formula  symmetry  system  method  remark  result
amorphous ZrF4  -  reaction ZrBr* + 3 F* → Zr vacancy + ZrF3Br(g) at a top Zr atom (originally bonded to 6 F), 1.39 nm² cell  RPBE//r²SCAN+rVV10  not checked against measurements; one site of one small amorphous model  energy change on desorption of the etch product 1.21 eV
dissociation of adsorbed CH3CH2I into adsorbed CH2CH2I and H on PF3-precovered Ru(0001) (2.9 PF3 per nm²)  -  cell cross-section 1.02 nm^2  RPBE//rev-vdW-DF2  an adsorbed state may be short-lived  Ea,rev (from separately adsorbed products) 0.75 eV
a-InGaO (In:Ga = 1:5)  -  O atom (bonded to 1 In and 2 Ga; to 3 Ga without the defect; 2.91 Å from the defect) at an O vacancy holding one H (charge -1; as H on metal; the missing O was bonded to 1 In and 2 Ga; nearest metals In at 1.9 Å, Ga at 2.0 Å, Ga at 2.8 Å, Ga at 3.5 Å and Ga at 3.6 Å)  r²SCAN  not checked against measurements; a learned potential made the glass; it may ionize in a larger cell; metals trap two of the electrons, and in HSE06 such forms are almost never as stable as charge +1; without the cell's charged background, about 0.2 eV higher per unit of positive charge; with the core hole its sign may differ  initial-state ΔBE(O 1s) vs. the O mean in the defect-free film -0.17 eV; initial-state chemical shift of the O 1s XPS binding energy from the same atom's defect-free value -0.38 eV
a-InGaZnO4 dosed with 3.4 HF per nm², starting from the bare surface  -  recoil ejection of F from the surface, F atom 0.90 Å below the topmost atom, with 1 F-In bond to the surface, 6.529 eV recoil along the outward surface normal, 1.16 nm² cell, 0 K, single trajectory  r²SCAN molecular dynamics  the fragment may still share charge with the slab where its flight was stopped; a learned potential made the glass  local magnetic moment in the atomic spheres of the F at 62.66 fs 0.40 μB; local magnetic moment in the atomic spheres of the F at 76.16 fs 0.44 μB
amorphous Ga-Zn oxide (Ga:Zn = 5:1)  -  Ga atom (bonded to 4 O; 3.26 Å from the defect) at interstitial H (charge -1; as H on metal; nearest metals Zn at 1.7 Å, Ga at 1.7 Å, Zn at 2.5 Å, Ga at 2.9 Å and Ga at 3.1 Å)  r²SCAN  not checked against measurements; a learned potential made the glass; usually not the lowest form at this charge; without the cell's charged background, about 0.2 eV higher per unit of positive charge; with the core hole its sign may differ  initial-state ΔBE(Ga 1s) vs. the Ga mean in the defect-free film 0.27 eV; initial-state chemical shift of the Ga 1s XPS binding energy from the same atom's defect-free value 0.12 eV
a Si vacancy with added H near the interface of HfO2 on Si(001)  -  3.1 Å into the Si from interface 1, the upper (001) face of Si against HfO2  r²SCAN  one site in one model; not checked against measurements  dissociation energy for release of a free H atom, defect charge q = -1 in both initial and final states 3.14 eV; dissociation energy for release of a free H atom, defect charge q = -2 in both initial and final states 2.78 eV
gas-phase abstraction Co(EtCp)2 + H → Co(cyclo[C(CH2CH2)CHCHCHCH])(EtCp) + H2  -  -  ωB97X-D3(BJ)  -  triplet-path activation entropy from the free reactants (298 K, 1 bar) -89.8 J/(mol K); zero-point correction to the triplet barrier height measured from the separated reactants -7.0 kJ mol⁻¹
clean (-111) facet of m-HfO2  -  band of the symmetric Mo-F stretch of F bonded to Mo (one mode per cell) at the reacting site after the step MoF6 → MoF5* + F*, supercell cross-section 1.3 nm²  rev-vdW-DF2  not checked against measurements; other bonds also changed, which the equation doesn't show; the product may have lower forms  IIR per cell (E ⊥ surface) 67 km/mol
pristine (110) surface of rutile GeO2  -  ordered monolayer of the phosphonic acid C18H39O3P (R-PO(OH)2 → RPO3H* + H*, R = octadecyl, H* on a surface anion), molecules packed at 4.2 per nm², 3 to a cell  rev-vdW-DF2  this kind of calculation missed its lab check; sensitive to the slab's thickness; such tilts were far too large; not every molecule is bonded to the surface; protons moved, so the layer isn't quite the equation's product  mean tilt angle θ of the tails relative to the surface normal 41.3 degrees
O vacancy near the interface of ZrO2/SiO2 on Si(001)  -  second SiO2/ZrO2 interface (3), 0.8 Å into the amorphous SiO2, mixed site with 1 Si and 2 Zr bonds  TASK  one site in one model; a nearby site is lower; a lower state of another sort isn't counted; the same calculation in HSE06 missed its lab check  disproportionation energy U_eff for 2 D^q → D^(q+1) + D^(q−1), q = 0 0.94 eV
t-Hf0.5Zr0.5O2:Ba (P42/nmc) with 6.25% Ba on the cation sublattice and 3.12% charge-compensating V_O on the O sublattice  -  polar-phase (111) in-plane lattice, ε∥ = 0%, this phase in its lowest-energy epitaxial orientation, single quasirandom Hf15Zr15Ba2O62 supercell  r²SCAN+rVV10  the tetragonal cell is distorted, and is tetragonal only on average  effective coordination number of barium 7.3; mean Ba bond length 2.609 angstrom; effective coordination number of hafnium 6.6; mean Hf bond length 2.133 angstrom; effective coordination number of zirconium 6.7; mean Zr bond length 2.155 angstrom
copper (Cu)  No. 225  periodically ordered alloy containing 1 La_Cu per 16 Cu lattice sites, neutral Cu15La cell, space group Im-3m  GGA-PBEsol  -  average lattice parameter a referred to the host unit cell 3.702 angstrom
reaction CH* → C* + H* on Al/Cu-terminated η2-CuAl(001) (axes b < c < a)  -  -  harmonic transition-state theory on optB88-vdW//rev-vdW-DF2  the same calculation in rev-vdW-DF2 missed its lab check on barriers  log₁₀ of the forward rate constant kf (s⁻¹) at 200 °C -5.4; log₁₀ of the forward rate constant kf (s⁻¹) at 300 °C -2.1; log₁₀ of the forward rate constant kf (s⁻¹) at 400 °C 0.2; log10(k_rev/s⁻¹) at 300 °C, per site at unit coverages 3.2
a-GaZnO (Ga:Zn = 1:1)  -  O atom (bonded to 1 Ga and 2 Zn; 3.09 Å from the defect) at an O vacancy (charge +2; the missing O was bonded to 2 Ga and 1 Zn; nearest metals Ga at 2.0 Å, Ga at 2.1 Å, Zn at 2.5 Å, Ga at 3.3 Å and Ga at 3.4 Å)  LAK on r²SCAN geometries  such values missed their lab check; a learned potential made the glass  ¹⁷O QCC (C_Q) -2.40 MHz
trinickel silicide (Ni3Si)  No. 221  substitutional calcium impurity at the nickel site (CaNi)  r²SCAN  not checked against measurements  solution energy of Ca relative to bulk Ca and bulk Ni 3.28 eV
O vacancy in the near-interface region of amorphous SiO2 on a single MoS2 layer  -  4.0 Å from interface 2 in a-SiO2, coordinated by 2 Si  TASK  one site in one model; the same calculation in HSE06 missed its lab check  disproportionation energy U_eff for 2 D^q → D^(q+1) + D^(q−1), q = +1 -0.06 eV
Si3Ge (P-4m2) doped with tellurium to 3.8×10²⁰ cm⁻³ (3.12% of the germanium sites)  -  periodically doped ordered alloy, neutral impurities, r2SCAN cell parameters from before doping, excluding SOC  HSE06 on r²SCAN geometries  this method missed its lab check  calculated bandgap shift of the undoped host with the same number of added electrons and a uniform compensating background -0.044 eV
HfO2:Se in the polar Pca21 orthorhombic phase, 6.25% anion-site substitution  -  σ = 0, Hf32O60Se4 supercell  r²SCAN+rVV10  -  direction-averaged clamped-strain static permittivity 24.4; static dielectric constant along the long a axis at fixed strain 23.6; b-axis static k value at fixed strain 24.1; static dielectric constant along the polar c axis at fixed strain 25.3
diniobium nitride (Nb2N)  No. 162  V in solid solution, rich limits from the elemental reference phases or the onset of spontaneous vacancy formation, neglecting secondary compound phases  optB86b-vdW on r²SCAN geometries  not checked against measurements  equilibrium activation energy for diffusion by the interstitial mechanism, relative to its most stable site (Nb-rich limit) 5.66 eV; equilibrium activation energy for diffusion by the interstitial mechanism, relative to its most stable site (N-rich limit) 7.24 eV
Si dangling bond with two Ge back bonds and one Si back bond near the interface between a HfO2/SiO2 stack and Si0.75Ge0.25(001) strained to the Si lattice constant  -  0.6 Å into the Si0.75Ge0.25 from interface 4, the lower (001) face of Si0.75Ge0.25 against SiO2, total charge 0, reaction: Si-H + H2O → Si-OH + H2  HSE06  one path at one site in one model; not checked against measurements  ΔEIS relative to a lone neutral passivated DB and H2O gas 0.44 eV; transition-state energy ETS referenced to the isolated neutral passivated dangling bond and H2O(g) 2.11 eV; final-state energy relative to the isolated neutral passivated site and gas-phase H2O 0.38 eV
a-InGaO (In:Ga = 1:2)  -  O atom (bonded to 2 In and 2 Ga; 3.95 Å from the defect) at interstitial H (charge -1; as a hydroxyl; nearest metals Ga at 2.4 Å, In at 2.6 Å, Ga at 2.7 Å, Ga at 2.8 Å and Ga at 3.1 Å)  HSE06 on r²SCAN geometries  such values missed their lab check; a learned potential made the glass; metals trap two of the electrons, and in HSE06 such forms are almost never as stable as charge +1; includes a lasting rearrangement of the glass  ¹⁷O QCC (C_Q) -1.63 MHz
Si cluster model Si(SiH3)F2-H undergoing Si-H oxidation by aqueous ClO⁻  -  stepwise oxidative pathway, 1 M etchant, 3 added explicit waters  ωB97M-V/C-PCM//B3LYP-D4  this method missed its lab check  Gibbs free energy of the reactant complex relative to the separated reactants at 25 °C 21.2 kJ mol⁻¹; ΔGIM relative to the sum of the isolated reactants (adduct intermediate, T = 25 °C) -19.3 kJ mol⁻¹; G(TS2) − G(separated reactants), H–O forming, Si–H breaking, O–Cl breaking, 25 °C 36.8 kJ mol⁻¹; product-complex free energy at 25 °C, referenced to the free reactants -429.3 kJ mol⁻¹
reaction Zr(CH3O)(MeCp)(CH3)* → Zr(MeCp)(CH3)* + CH3O* on Si-terminated ZrSi2(021) (axes c < a < b)  -  -  rev-vdW-DF2  this method puts whole depositions too far uphill  ΔrE for separately adsorbed species -0.24 eV
a-TiO2(001) (a = anatase), initially bare, with 7.0 O per nm² each replaced by 2 Cl  -  reaction O(surface) + Cl2(g) → 2 Cl(surface) + 1/2 O2(g), 1.28 nm^2 surface supercell  r²SCAN+rVV10  not checked against measurements; a rebuilt layer, which a real surface needn't reach; the starting surface has a lower form  integral reaction energy at this coverage, averaged from zero coverage -0.37 eV
β-gallia  No. 12  silicon–nitrogen defect pair (SiGa–NO), charge 0, at a 4-fold site of O and a 4-fold site of Ga, Cs symmetry, local vibrational mode: the 2nd highest of 4  r²SCAN  its lab check passed, but had no case like this; may lie within the host's longitudinal optical band  harmonic vibrational frequency 841 cm⁻¹; ω_harm (defect ²⁸Si → ³⁰Si) 831 cm⁻¹
transition state of the gas-phase oxidative addition Ir(hfac)(CO) + CH3OH → IrH(CH3O)(hfac)(CO)  -  singlet path; hfac: hexafluoroacetylacetonate  ωB97X-D3(BJ)  -  O···H separation in the bond undergoing cleavage 1.42 angstrom; bond order (Mayer) of the O–H bond undergoing cleavage 0.29; interatomic distance R(Ir-O) of the incipient bond 2.03 angstrom; Mayer bond order of the forming Ir-O bond 0.66; interatomic distance R(Ir-H) of the incipient bond 1.60 angstrom; Mayer bond order of the forming Ir-H bond 0.72
elementary step Al(CH3)F2* + * → AlF2* + CH3* on Al-terminated Ni2Al3(10-11)  -  -  harmonic transition-state theory on optB88-vdW//rev-vdW-DF2  the same calculation in rev-vdW-DF2 missed its lab check on barriers  log₁₀ of the forward rate constant kf (s⁻¹) at 200 °C 3.0; log₁₀ of the forward rate constant kf (s⁻¹) at 300 °C 4.6; log₁₀ of the forward rate constant kf (s⁻¹) at 400 °C 5.8; log10(k_rev/s⁻¹) at 300 °C, per site at unit coverages 7.4; log10 γ at 300 °C, γ = reaction probability per gas-surface collision 0.0
gaseous HCHO  -  name: formaldehyde  binary-encounter-Bethe (BEB) theory on G0W0 levels//ωB97X-D3(BJ)  this method missed its lab check  peak electron-impact total ionization cross section (TICS) 4.05 Å²
CH2CCH2 adsorbed on Ni-terminated δ-Ni2Si(100) (axes b < a < c) precovered with 1.9 Cl per nm²  -  1.05 nm² cell  rev-vdW-DF2  the layer rearranges into a higher form than its reference, and a lower one may exist  shortest interfacial C–Ni bond, adsorbate C to surface Ni 2.00 angstrom; maximum C–H bond distance in the adsorbate 1.10 angstrom; longest intra-adsorbate C-C bond length 1.40 angstrom
amorphous oxide with a metal composition of In:Ga:Zn = 2:3:1  -  O atom (bonded to 1 In, 1 Ga and 1 Zn; to 1 In, 2 Ga and 1 Zn without the defect; 2.88 Å from the defect) at interstitial H (charge -1; as a hydroxyl; nearest metals Ga at 2.4 Å, Ga at 2.8 Å, Zn at 2.8 Å, In at 2.9 Å and In at 3.1 Å)  r²SCAN  such values missed their lab check; a learned potential made the glass; it may ionize in a larger cell; metals trap two of the electrons, and in HSE06 such forms are almost never as stable as charge +1; includes a lasting rearrangement of the glass  ¹⁷O QCC (C_Q) 5.37 MHz; ηQ 0.35
N on Si's site near the interface of pseudomorphic Si0.75Ge0.25 on Si(001)  -  2.4 Å into the Si from interface 1, at a site bonded to 4 Si  TASK  one site in one model; shallow levels aren't counted  stable charge state at the VBM of Si0.75Ge0.25 0.00 e; stable charge state at the CBM of Si0.75Ge0.25 -1 e
lone CH4 molecule on free-standing monolayer 1H-MoS2 with a hole of one ring made by removing three Mo and three S columns  -  at its physisorption site  r²SCAN+rVV10  the well may be in a higher spin state; the molecule can also react with the sheet  distance dCM along the surface normal from the sheet's mid-plane to the centre of mass 0.20 angstrom; lateral center-of-mass offset from the defect center 0.07 angstrom; Bader charge of the molecule -0.06 e; smallest separation between hydrogen in the molecule and molybdenum in the sheet 2.76 angstrom; smallest separation between carbon in the molecule and molybdenum in the sheet 3.60 angstrom; d(C–H)_max in the molecule 1.101 angstrom